Mg5Pt6Hg (P4/mmm) by DFT-r2SCAN -> magnetic moment per atom 0.00 μB per atom
KCdF3 (Pnma) by DFT-HSE06 -> computed minimum direct band gap 6.20 eV
LiZn5BeAl3As2S8 (P1) by DFT-r2SCAN -> magnetic moment per atom 0.00 μB per atom
RhPt2 (Cmcm), (131) surface by r2SCAN+rVV10 -> surface energy 2.22 J/m^2